Computed values

hydrogenated amorphous silicon carbide (SiC:H) with 42% H (modelled as Si40C44H60), reaction Si-CH3 + H2O → Si-OH + CH4 of one molecule with one Si-CH3 bond, at one 1.88 Å bond picked for a low transition state, with the attacked Si bonded to 2 C and 2 Si, and the leaving C to 3 H and 1 Si at angles of 108°, 109° and 114° to the bond, in the product by r2SCAN+rVV10 (remark: the glass is a bond-switching model) -> r(Si_attacked–O_molecule) 1.67 Å
amorphous SiO2 with one OH group per six Si atoms (Si36O75H6 model), reaction Si-OH + H2O → Si-OH + H2O of one molecule with one Si-OH bond, at one 1.62 Å bond picked for a low transition state, with the attacked Si bonded to 4 O, and the leaving O to 1 H and 1 Si at an angle of 114° to the bond, in the product by r2SCAN+rVV10 (remark: the glass is a bond-switching model) -> r(Si_attacked–O_molecule) 1.64 Å